[SG4] CaAu3Al7 (#167), neutral Al vacancy (9-fold site), 44-atom simulation cell: density of states within about 0.4 eV of the Fermi level = 0.384 states/eV per atom
[r2SCAN meta-GGA] Ag6Al (#148), (11-20)-oriented surface, 7.6 Å thick layer: mean distance to the nearest neighbour = 2.755 Å, distance between the film's outermost nuclei = 6.603 Å, shortest distance between two atoms = 2.722 Å